When iodine adatom on the (110) surface of tungsten is calculated with rev-vdW-DF2 (remark: this method missed its lab check on binding energies), the free energy of adsorption with harmonic vibrational contributions at 200 °C and 10 Pa is -2.63 eV, the free energy of adsorption with harmonic vibrational contributions at 300 °C and 10 Pa is -2.42 eV and the free energy of adsorption with harmonic vibrational contributions at 400 °C and 10 Pa is -2.21 eV.
We ran r2SCAN on r2SCAN+rVV10 geometries on a free-standing (110) film of 3 cation layers cut from polar orthorhombic (Pca21) HfO2 (polar axis c, bare) (remark: not checked against measurements) and found that its energy of the parent bulk crystal relative to the bulk monoclinic (P21/c) phase is 61.7 meV per cation.
When the reaction IrCl(CO)(a) → Ir(CO)(a) + Cl(a) on IrSi(011), Si termination, b < a < c axis convention is calculated with rev-vdW-DF2, the transition-state Ir–Cl bond length for the bond being broken is 2.67 angstrom, the magnitude of the imaginary frequency at the transition state in the rigid-slab approximation is 100 cm^-1, the q_Bader(ads) at the TS is -0.85 e and the E_ZPE(TS) − E_ZPE(IS) is -0.01 eV.
When an O atom (bonded to 3 In and 1 Zn; 3.39 Å from the defect) at interstitial H (charge +1; as a hydroxyl; nearest metals In at 2.8 Å, In at 2.8 Å, Ga at 2.8 Å, In at 2.9 Å and Ga at 2.9 Å) in low-density amorphous InGaZnO4 (4.75 g/cm³) is calculated with r2SCAN (remark: not checked against measurements; a learned potential made the glass; without the cell's charged background, about 0.2 eV higher per unit of positive charge; with the core hole its sign may differ), the O 1s binding energy shift in the initial-state approximation, relative to the O mean in the pristine film is 0.84 eV and the O 1s BE shift (initial state only, same atom, defective minus pristine) is 0.27 eV.
When a Si DB (back bonds: 2 Ge, 1 Si) near the HfO2/SiO2/Si0.75Ge0.25(001) interface (Si0.75Ge0.25 pseudomorphic to Si) (0.6 Å into the Si0.75Ge0.25 from interface 4, the lower (001) face of Si0.75Ge0.25 against SiO2, total charge 0, reaction: Si-F + H2O → Si-OH + HF) is calculated with HSE06 (remark: one path at one site in one model; not checked against measurements), the forward energy barrier is 1.64 eV, the ETS − EFS is 1.34 eV and the reaction energy ΔEr (EFS − EIS) is 0.29 eV.
We ran scalar-relativistic CCSD(T) on an isolated pair of neutral Br and Cd atoms (lowest electronic state found, head-on collision, by centre-of-mass energy) (remark: not checked against measurements) and found that its closest-approach distance at 1000 eV is 0.662 angstrom and its closest-approach distance at 3000 eV is 0.4694 angstrom.
We ran RPBE-D3//r2SCAN+rVV10 on XeF2 on clean Cu2O(111) (coverage 0.81 per nm², reacted: split into Xe (on Cu) and 2 × F (on Cu), 2 Xe-F bonds opened) (remark: not checked against measurements; the gap nearly closes, so it's sensitive to the cell and method; distant slab atoms move, so it may depend on the cell's size; the surface is metastable, as it has a lower form) and found that its reactive adsorption energy E_ads vs. gas-phase adsorbate (more negative = stronger binding) is -4.55 eV.
When WCoB in Pnma, orthorhombic (r2SCAN-relaxed structure, b < a < c) is calculated with LAK + Boltzmann transport with a constant relaxation time (remark: the same calculation in r2SCAN missed its lab check on Hall coefficients for a constant mean free path), the low-field ordinary Hall constant at 295 K for a field applied along the a direction (positive if hole-like) is 5.65 ×10⁻¹⁰ m³/C, the ordinary RH at 295 K (H ∥ b, low-field limit, negative if electron-like) is 8.15 ×10⁻¹⁰ m³/C, the low-field ordinary RH (295 K, H ∥ c) is -15.8 ×10⁻¹⁰ m³/C and the ordinary Hall coefficient R0 in the weak-field limit at 295 K, averaged over directions (negative for electron-like carriers) is -0.671 ×10⁻¹⁰ m³/C.
We ran PBE0-D3(BJ)//ωB97X-D3(BJ) on the gas-phase dissociative ionization e⁻ + CH2=CHCN → CH2CCN⁺ + H + 2 e⁻ (parent molecule: acrylonitrile) and found that its 0 K thermochemical threshold energy is 13.64 eV.
When decomposition of adsorbed Ru(C2H5)F4 to adsorbed RuF4 and adsorbed C2H5 on the Ru(0001) surface is calculated with rev-vdW-DF2 (remark: this method puts whole depositions too far uphill), the energy change of the surface reaction, each species adsorbed on its own is -0.09 eV.
When the reaction [MoOF3(OH)(H2O)] + HF ⇌ [MoOF4(H2O)] + H2O in aqueous solution is calculated with ωB97M-V/C-PCM//B3LYP-D4 with no outer waters (remark: not checked against measurements, and ωB97M-V/SMD's mean absolute error on binding constants is 8.1 log units), the decadic logarithm of Keq at 25 °C is 0.8.
When the reaction [C5H13O2Si]* + Ru(tmm)(CO)3 → [C5H13O2Si]Ru(tmm)(CO)2* + CO (Ru(tmm)(CO)3 = tricarbonyl(trimethylenemethane)ruthenium) at a full inhibitor layer of trimethoxy(propyl)silane (bound by Si(nPr)(OMe)3 → SiC5H13O2* + CH2O* + ½ H2; 2.0 per nm²) on bare Mo(110) (1.54 nm² cell, gas at 10 Pa) is calculated with transition-state theory on r2SCAN+rVV10 (remark: not checked against measurements; from a constrained structure, not a true saddle; with estimated vibrations), the log10(ν / s⁻¹) of the reaction out of the adsorbed state at 250 °C is 10.6 and the base-10 logarithm of the unimolecular rate constant from the adsorbed state in s⁻¹ at 250 °C is -7.5.
We ran RPBE on C dopant at the fcc-Cu Σ17[001](410) STGB (0.79 nm² per solute atom) (remark: the same calculation in r2SCAN missed its lab check) and found that its energy change on moving the solute from an interstitial site in bulk Cu to the most stable segregation site is -0.75 eV.
We ran ωB97M-V//ωB97X-D3(BJ) on the gas-phase dissociation SeCl(NMe2) → SeCl + NMe2 (remark: not checked against measurements) and found that its bond strength (BDE, 0 K) is 2.29 eV.
When monoclinic (P21/c) ZrO2 with Yb on 6.25% of the cation sites and compensating vacancies on 1.56% of the O sites (stress-free, one quasi-random Zr30Yb2O63 cell) is calculated with r2SCAN+rVV10, the effective coordination of Yb atoms is 6.3, the mean bond length of ytterbium atoms is 2.216 angstrom, the effective coordination of Zr atoms is 6.6, the mean bond length of zirconium atoms is 2.140 angstrom, the effective coordination of O atoms is 3.4 and the mean bond length of oxygen atoms is 2.145 angstrom.
When a surface Ta atom (bonded to 5 N, and to Si of the adsorbate; 0.6 Å below the adsorbate-free surface's top heavy atom) beside reacted SiH2I2 (split into H2ISi (on Ta) and I (on Ta)) on distorted cubic TaN(100) without adsorbates (adsorbed at an areal density of 0.65/nm²) is calculated with PBEsol ΔSCF on r2SCAN+rVV10 geometries (remark: its lab check passed, but had no case like this; the thin slab distorts; the surface is metastable, as it has a lower form; the slab is probably too thin, so it may be 0.4 eV off; its calibration, in a metal, may not carry over; other products may be lower), the Ta 4f7/2 core-level binding energy relative to EF (calibrated against one experimental peak) is 23.56 eV.